Simulation summary

Formula  Space group  Theory  Result
CaAlInO4  P21/m  HSE06  modulus of rigidity (Hill average) 48.33 GPa; E_VRH 128.4 GPa; maximum zone-centre phonon frequency ω_max of the modelled cell 699.4 cm⁻¹; ΔH_mix relative to CaAl₂O₄ (P21/m) and CaIn₂O₄ (P21/m) 28.8 meV atom⁻¹; Poisson's ratio (Voigt–Reuss–Hill average) 0.329; longitudinal wave velocity of the polycrystalline aggregate 6.273 km/s
tetragonal Ti₄WCo₃  P4/mmm  SevenNet-l3i5 (machine-learned potential)  modulus of rigidity (Hill average) 21.94 GPa; E_VRH 63.04 GPa; c11 205.5 GPa; c12 143.5 GPa; c13 150.7 GPa; c33 185.1 GPa
monoclinic GaAl₅P₅As  Cm  GFN1-xTB (tight binding)  modulus of rigidity (Hill average) 36.26 GPa; E_VRH 92.56 GPa; Poisson's ratio (Voigt–Reuss–Hill average) 0.276; Vickers hardness H_V from an empirical formula 5.475 GPa; longitudinal wave velocity of the polycrystalline aggregate 6.494 km/s; speed of sound (shear waves, polycrystal) 3.610 km/s
triclinic InPOS₃  P1  MACE-MPA-0 (machine-learned potential)  modulus of rigidity (Hill average) 10.08 GPa; E_VRH 25.57 GPa; Poisson's ratio (Voigt–Reuss–Hill average) 0.268; longitudinal wave velocity of the polycrystalline aggregate 3.282 km/s; speed of sound (shear waves, polycrystal) 1.849 km/s; elastic Debye temperature θ_D 211.7 K
tetragonal CaCu₂SiP  I4mm  PET-OMat-S (machine-learned potential)  modulus of rigidity (Hill average) 57.11 GPa; E_VRH 142.0 GPa; c11 163.6 GPa; c12 36.72 GPa; c13 62.92 GPa; c33 181.7 GPa
orthorhombic Sr₂HgF₆  Immm  PBEsol  modulus of rigidity (Hill average) 22.96 GPa; E_VRH 62.93 GPa; maximum zone-centre phonon frequency ω_max of the modelled cell 342.6 cm⁻¹; Poisson's ratio (Voigt–Reuss–Hill average) 0.370; longitudinal wave velocity of the polycrystalline aggregate 4.351 km/s; speed of sound (shear waves, polycrystal) 1.974 km/s
Sr2Cu2CdO2S2  I4/mmm  MACE-MPA-0 (machine-learned potential)  modulus of rigidity (Hill average) 30.33 GPa; E_VRH 78.62 GPa; c11 138.8 GPa; c12 72.41 GPa; c13 33.75 GPa; c33 71.49 GPa
trigonal CaMg₂As₂  P3̄m1  PBEsol  modulus of rigidity (Hill average) 38.08 GPa; E_VRH 92.30 GPa; c11 107.7 GPa; c12 35.68 GPa; c13 27.34 GPa